First-principles data

Task: estimate the r2SCAN+rVV10 result for Tl2YCuSe3 in P6_3/mmc.
Answer: shear modulus 24 GPa and Young's modulus 62 GPa

Q: What does DFT (r2SCAN) give for La2HfO5 in Pnma?
A: The shear modulus is 55 GPa and the Young's modulus is 143 GPa.